Calculated properties

## dioptase (CuSiO₃·H₂O)
vdW-DF2 results
remark: in its own antiferromagnetic order
magnetization M: 0.0 μB/atom